Calculated properties

* bare Ru(0001), reaction Ru(dmpd)2 → C14H21Ru* + H* (by C-H scission; Ru(dmpd)2 = bis(2,4-dimethylpentadienyl)ruthenium), 1.01 nm² cell: r2SCAN+rVV10 (remark: this method missed its lab check on barriers; crowded by its periodic images; the adsorbed molecule has a nearly broken bond) activation barrier (from the adsorbed state) 0.06 eV
* bond scission in Mo(NH2)(CO)2* to give Mo(CO)2* and NH2* on a β-Mo2N(001) slab terminated by Mo and N atoms: optB88-vdW//rev-vdW-DF2 (remark: this method puts whole depositions too far uphill; the surface itself rearranges) reaction energy (each species adsorbed separately) 0.32 eV
* single Ir atom inserted into an amorphous SiN:H network with 20 at.% H, mean over cells' lowest sites: r2SCAN+rVV10 on r2SCAN geometries (remark: not checked against measurements; the glass is a bond-switching model; charge or spin leaves the guest in some cells; inside a band) transition level above valence band (+3/+2) -0.09 eV, transition level above valence band (+2/+1) -0.06 eV
* gallium mononitride [P6$_{3}$mc], periodically ordered alloy containing 1 Al_Ga per 2 Ga lattice sites, wurtzite structure, neutral GaAlN2 cell of symmetry P3m1, Al fills whole (0001) planes, in shear on (10-10) along [-12-10], other stresses relaxed: PBEsol (remark: not checked against measurements; earlier instabilities weren't tested) ideal shear strength (first peak of the true stress) 18.3 GPa, engineering shear strain at the peak stress 24.5 %, change in the ideal shear strength from the pure host's -4.6 %
* Mo [Im-3m], interstitial O, under 1 bar of O2, if no compound forms: PBEsol on rescaled r2SCAN geometries (remark: the same calculation in r2SCAN missed its lab check on heats of solution) log10 of the solubility in O atoms per host atom (800 °C) -2.0
* Re-for-Pt substitution in a freestanding 1T-phase PtSe$_{2}$ monolayer: HSE06 (remark: a charge is only barely stable) most stable charge with Fermi level in mid gap 0.00 e, highest stable charge 0.00 e, lowest stable charge -1 e
* amorphous In-Ga-Zn-O (In:Ga:Zn = 3:1:2), O atom (bonded to 1 In, 1 Ga and 1 Zn; 2.84 Å from the defect) at an O vacancy (charge +2; the missing O was bonded to 1 In and 3 Zn; nearest metals Zn at 2.2 Å, In at 2.3 Å, Zn at 2.5 Å, Zn at 2.5 Å and Zn at 3.4 Å): LAK on r2SCAN geometries (remark: such values missed their lab check; a learned potential made the glass) quadrupole coupling C_Q of ¹⁷O 4.41 MHz
* a shorted capacitor of wurtzite Al0.67Sc0.33N (0001) between Hf(0001) electrodes, 8 cation planes thick, ordered alloy with zigzag chains of the rarer cation, hcp Hf strained to fit the film, single domain: RPBE on r2SCAN+rVV10 geometries (remark: the same calculation in HSE06 missed its lab check; an interface reacted; a band edge is near the Fermi level in r2SCAN+rVV10, so carriers may spill into the film) electron barrier (interface that the polarization points away from) 0.06 eV, electron barrier (interface that the polarization points toward) 0.76 eV, hole barrier (interface that the polarization points away from) 2.79 eV, hole barrier (interface that the polarization points toward) 2.09 eV
* surface reaction Al(CH$_{3}$CH(CH$_{2}$)CH$_{3}$)2(ads) + TiCl$_{4}$(ads) → Al(CH$_{3}$CH(CH$_{2}$)CH$_{3}$)2Cl(ads) + TiCl$_{3}$(ads) on Al-terminated Al$_{3}$Ti(110): harmonic transition-state theory on optB88-vdW//rev-vdW-DF2 (remark: the same calculation in rev-vdW-DF2 missed its lab check on barriers; further bonds break past the saddle) log10 of the forward rate constant in s⁻¹ (200 °C, per site at unit coverages) 6.1, log10 of the forward rate constant in s⁻¹ (300 °C, per site at unit coverages) 7.2, log10 of the forward rate constant in s⁻¹ (400 °C, per site at unit coverages) 7.9, log10 of the backward rate constant in s⁻¹ (300 °C, per site at unit coverages) 9.9
* hydroxyl-covered wurtzite-type ZnO(0001) bearing 5.6 bridge-bonded OH groups per square nanometer, surface O atom (bonded to Zn, and to Si of the adsorbate; accepting an H bond from O; 0.7 Å above the adsorbate-free surface's top heavy atom) beside reacted SiCl4 (split into Cl3Si (on O) and Cl (on Zn)), coverage 0.92 per nm²: PBEsol ΔSCF on r2SCAN+rVV10 geometries (remark: its lab check passed, but had no case like this; the slab has an unscreened polarization field; the slab's own field lowers the top's lines by roughly 0.2 eV against the substrate's; other products may be lower) core-level O 1s binding energy (from the vacuum level of the adsorbate-free surface, calibrated to one measured line) 534.39 eV, core-level O 1s binding-energy shift (relative to the substrate's own line) 0.86 eV
* SiCl$_{4}$ on fluorinated monoclinic HfO$_{2}$(001) with F_br at 7.6 nm⁻², coverage 0.95 per nm², intact: RPA+rSE@PBEsol//r2SCAN+rVV10 (remark: not checked against measurements; one of several forms of this termination; the surface is metastable, as it has a lower form; at best metastable, as a reacted form is lower in r2SCAN+rVV10) adsorption energy (negative if bound) -0.55 eV
* amorphous Si$_{3}$N$_{4}$ with NH$_{2}$ and NH surface densities of 4.3 and 4.3 nm⁻², respectively, I atom (in a molecule with no bond to the surface; accepting an H bond from N) of intact adsorbed SiH2I2, coverage 0.86 per nm²: HSE06 ΔSCF on r2SCAN+rVV10 geometries (remark: its lab check passed, but had no case like this; one small patch, and a learned potential made the glass; the surface is metastable, as it has a lower form; partly dissociated, with a bond stretched by over 18%) core-level I 3d5/2 binding energy (from the vacuum level of the adsorbate-free surface, calibrated to one measured line) 622.13 eV
* the reaction SiBrCH3* → SiCH3* + Br* on Si-terminated TiSi(210) (axes b < c < a): RPBE//rev-vdW-DF2 (remark: not checked against measurements) reaction energy (each species adsorbed separately) 0.27 eV
* amorphous phase of Si$_{2}$N$_{2}$O, reaction Si-N + HBr → Si-Br + H-N of one molecule with one Si-N bond, at one 1.87 Å bond picked for a low product, with the attacked Si bonded to 1 O and 3 N, and the leaving N to 3 Si at angles of 89° and 153° to the bond: transition-state theory on r2SCAN+rVV10 (remark: not checked against measurements; a learned potential made the glass; may be several orders of magnitude too high; no tunnelling or back reaction) log10 of the rate constant in s⁻¹ (once the molecule is beside the bond, 25 °C) -8.3, log10 of the rate per bond in s⁻¹ (in equilibrium with the gas at 1 bar, 25 °C) -24.4
* F⁻ attack on a Si(NH$_{2}$)$_{3}$-N(CH$_{3}$)SiH$_{3}$ cluster representing SiCN with Si–N bond rupture in aqueous medium, 3 further explicit waters, etchant at 1 mol/L, associative path: PBE0-D3(BJ)/SMD//B3LYP-D4 (remark: this method missed its lab check) Gibbs energy of the reactant complex relative to the separated reactants (25 °C) 26.3 kJ/mol, Gibbs energy of the first transition state relative to the separated reactants (Si-F forms, 25 °C) 73.3 kJ/mol, Gibbs energy of the first intermediate relative to the separated reactants (adduct, 25 °C) 51.6 kJ/mol, Gibbs energy of the second transition state relative to the separated reactants (H transfer, 25 °C) 73.7 kJ/mol, Gibbs energy of the second intermediate relative to the separated reactants (adduct, 25 °C) 67.5 kJ/mol, Gibbs energy of the third transition state relative to the separated reactants (Si-N breaks, 25 °C) 71.1 kJ/mol
* SiHBr* → SiH* + Br* on W(110): harmonic transition-state theory on rev-vdW-DF2 (remark: this method missed its lab check on barriers) log10 of the forward rate constant in s⁻¹ (200 °C) 9.7, log10 of the forward rate constant in s⁻¹ (300 °C) 10.2, log10 of the forward rate constant in s⁻¹ (400 °C) 10.5, log10 of the backward rate constant in s⁻¹ (300 °C, per site at unit coverages) 1.7